Sc2AsSe in P63/mmc
functional: r2SCAN meta-GGA
formation energy: -1.77 eV/atom

hexagonal CdO₂H₂
functional: r2SCAN+rVV10
formation energy: -1.19 eV/atom
measured: formation enthalpy -561 kJ/mol (hexagonal, 298 K)

trigonal Zn₄SrO₅ in #156
functional: r2SCAN meta-GGA
formation energy: -1.75 eV/atom

monoclinic Sc₃SiTe₂ in #12
functional: r2SCAN+rVV10
formation energy: -1.22 eV/atom

hexagonal Pd₇B₃ in #186
functional: r2SCAN+rVV10
formation energy: -0.25 eV/atom

CaMg31Ru32P32 in Cm
functional: r2SCAN meta-GGA
formation energy: -0.70 eV/atom

monoclinic Ru₂Bi₅O₁₂ in #12
functional: r2SCAN meta-GGA
formation energy: -1.23 eV/atom

Ca8La8Mn7Fe8ZrO48 in P1
functional: r2SCAN+U
formation energy: -2.77 eV/atom